Calculations on P vacancy near the pseudomorphic In0.5Ga0.5P/GaAs(001) interface (d_int = 6.3 Å in In0.5Ga0.5P (interface #1), 1NN shell: 2 Ga, 2 In) with HSE06 hybrid DFT (remark: one site in one model; shallow levels aren't counted) yield a stable charge with the Fermi level at the VBM of GaAs of 1 e and a stable charge with the Fermi level at the CBM of GaAs of -1 e.
With TASK, we obtain for an As-site vacancy near the interface of Al2O3 atop As-terminated GaAs(001) (0.7 Å beneath the top (001) surface of GaAs, As-terminated, in contact with Al2O3, interface 1) (remark: one site in one model; shallow levels aren't counted; includes a wider rearrangement of the stack; the defect moves or rebonds away from this site; the carrier is trapped on other atoms nearby) a stable charge with the Fermi level at the VBM of GaAs of 0.00 e and a stable charge with the Fermi level at the CBM of GaAs of -2 e.
With TASK, we obtain for As on Ga's site near the interface of HfO2 on GaAs(110) (4.9 Å into the GaAs from interface 2, the lower (110) face of GaAs against HfO2, at a site bonded to 4 As) (remark: one site in one model; shallow levels aren't counted) a stable charge with the Fermi level at the VBM of GaAs of 2 e and a stable charge with the Fermi level at the CBM of GaAs of -2 e.